Within r2SCAN+D3(BJ), neutral In_{S} (site 2 of 2) in scandium indium sulfide Sc6InS4 (space group P2_1/m) (44-atom cell, μi = μi(pure element)) (remark: doubtful: it includes the strain energy of another functional's geometry) is found to have a ΔEf of 4.59 eV.
Neutral Al_{i} in Y2ScNiCu2Al3 (space group Amm2) (36-atom cell, μi = μi(pure element)) was studied in r2SCAN+rVV10+SOC (remark: doubtful: it includes the strain energy of another functional's geometry), where its ΔEf equals 1.07 eV.
A neutral Mo-on-Se antisite (next to 2 Mo and 1 W) in a sheet of WMo2Se6 (27-atom cell, from the pure elements) was studied in GGA-PBEsol, where its ΔEf equals 5.40 eV.
Neutral Li_{Na} in ordered Na0.5Li0.5HS (space group C2) (24-atom cell, μi = μi(pure element)) was studied in HSE, where its ΔEf equals -0.06 eV.
Neutral Li_{i} in Pt3SeS3Te2 (space group P3m1) (36-atom cell, μi = μi(pure element)) was studied in SG4 (remark: doubtful: it includes the strain energy of another functional's geometry), where its ΔEf equals -0.93 eV.
Neutral V_{Al} in calcium aluminum oxide Ca2AlO4 (space group I4/mmm) (35-atom cell, μi = μi(pure element)) was studied in DFT-LDA (remark: doubtful: it includes the strain energy of another functional's geometry), where its ΔEf equals 13.10 eV.
Within HSE, neutral V_{P} in ordered InP0.25As0.5Sb0.25 (space group P-4m2) (32-atom cell, μi = μi(pure element)) (remark: doubtful: it includes the strain energy of another functional's geometry) is found to have a ΔEf of 2.89 eV.
Neutral V_{Pd} (site 1 of 5) in scandium palladium antimonide Sc3Pd12Sb (space group P4/mmm) (32-atom cell, μi = μi(pure element)) was studied in GAM (remark: doubtful: it includes the strain energy of another functional's geometry), where its ΔEf equals 2.08 eV.
Neutral V_{Fr} in Fr2SiCl6 (space group Fm-3m) (36-atom cell, μi = μi(pure element)) was studied in r2SCAN+D3(BJ)-ATM (remark: doubtful: it includes the strain energy of another functional's geometry), where its ΔEf equals 6.12 eV.
A neutral Sn interstitial in Hf3Zr3MnSn2 (space group P31m) (27-atom cell, from the pure elements) was studied in AM05 (remark: doubtful: it includes the strain energy of another functional's geometry), where its ΔEf equals 2.54 eV.
Within r²SCAN, neutral V_{Au} in Nb3Au intermetallic (space group Pm-3n) (Au-rich limit, 32-atom supercell) is found to have a ΔEf of 3.59 eV.
Within r2SCAN+D3(BJ)-ATM, neutral V_{N} (site 4 of 4) in ordered Y3Sc0.5Ga0.5N4 (space group R-3m) (48-atom cell, μi = μi(pure element)) is found to have a ΔEf of 3.95 eV.